First-principles data

* MgAl (Fd-3m): DFT (PBEsol) density of states within about 0.2 eV of the Fermi level 0.422 states/eV per atom, mean Fermi velocity 9.978 10⁵ m/s
* ordered InP0.5Sb0.5 (R3m, #160), under 1 GPa: DFT (PBEsol) (remark: doubtful) density of states within about 0.2 eV of the Fermi level 0.042 states/eV per atom
* Fe2RhNi (P4/mmm, #123): DFT (PBE) (remark: doubtful) density of states within about 0.2 eV of the Fermi level 1.030 states/eV per atom, spin polarisation near the Fermi level -73.95 %
* TaMoRu2Co2 (Imm2, #44): WC density of states within about 0.2 eV of the Fermi level 1.494 states/eV per atom, spin polarisation near the Fermi level -1.55 %, largest spin moment on one atom 0.315 μB
* Fe2IrNi (P4/mmm, #123): DFT (PBE) (remark: doubtful) density of states within about 0.2 eV of the Fermi level 1.192 states/eV per atom, spin polarisation near the Fermi level -51.71 %
* CoNi2Fe2 (R3m, #160): DFT (r2SCAN) density of states within about 0.2 eV of the Fermi level 0.869 states/eV per atom, spin polarisation near the Fermi level -69.96 %, largest spin moment on one atom 2.846 μB
* HfTiAg (I4mm, #107), biaxially strained by -1% in the (100) plane: DFT (LDA) density of states within about 0.2 eV of the Fermi level 0.505 states/eV per atom, mean Fermi velocity 4.041 10⁵ m/s
* SnMoSe4 (P2/m, #10): vdW-DF density of states within about 0.2 eV of the Fermi level 0.550 states/eV per atom
* NbSe2, free-standing 2D crystal, +1.5% in-plane uniaxial strain perpendicular to the shortest lattice vector: GFN1-xTB (tight binding) density of states within about 0.2 eV of the Fermi level 1.160 states/eV per atom, energy relative to the unstrained cell -21.25 meV/atom, uniaxial stress, positive in tension -1.099 N/m
* Pt3Zn3SnSb (Pmm2, #25), biaxially strained by -0.75% in the (100) plane: DFT (LDA) density of states within about 0.2 eV of the Fermi level 0.300 states/eV per atom
* AuBSe2 (P3m1), -3% biaxial strain in the (0001) plane: WC density of states within about 0.2 eV of the Fermi level 0.218 states/eV per atom
* MoReTe4, free-standing 2D crystal: DFT (PBEsol) density of states within about 0.2 eV of the Fermi level 0.359 states/eV per atom